rutile TiO2 (P42/mnm), Mo on Ti's site, charge -1, spin 3/2, about D2h symmetry, nucleus: O with 3 Ti at 1.93 to 2.02 Å, 3.48 Å from the atom with the most spin, mean of 4 alike / DD-PBE0 on HSE06 geometries (remark: the sign means little, as η is near 1) / ¹⁷O quadrupolar coupling constant C_Q 1.41 MHz
intermediate of the gas-phase oxidative addition Ru(cod)(CO)2 + HCl → RuH(cod)Cl(CO)2, singlet, with both the old and the new bonds; cod: 1,5-cyclooctadiene / ωB97X-D3(BJ) / d(Cl–H) for the bond broken by the reaction 1.36 angstrom / Cl-H Mayer bond order (bond broken by the reaction) 0.73 / r_Ru–Cl (bond formed during the reaction) 2.73 angstrom / Mayer bond order of the Ru–Cl bond formed in the reaction 0.33 / r_Ru–H (bond formed during the reaction) 1.97 angstrom / Mayer bond order of the Ru–H bond formed in the reaction 0.16